Simulation summary

compound & symmetry & case & method & result \\
\hline
tetragonal PdF$_{2}$ & - & (001) surface, film thickness 5.2 Å & GGA-PBE & density of states within about 0.2 eV of the Fermi level 0.873 states/eV per atom \\
reidite (ZrSiO4) & I41/a & (001) surface, 5.2 Å film & GGA-PBE & electron affinity 3.23 eV \\
MoCo2B4 & Immm & (100) surface, 4.5 Å film & GGA-PBE & density of states within about 0.2 eV of the Fermi level 0.674 states/eV per atom; spin polarisation near the Fermi level -21.82 %; largest spin moment on one atom 0.710 μB \\
Ge1 Sb2 Se1 Te3 & R3m, No. 160 & - & DFT-LDA & calculated smallest direct gap 0.313 eV \\